Simulation summary

Calculations on MoCoCu2 [P4/mmm] with MACE-MPA-0 (machine-learned potential) yield a bulk modulus B_0 of 190 GPa.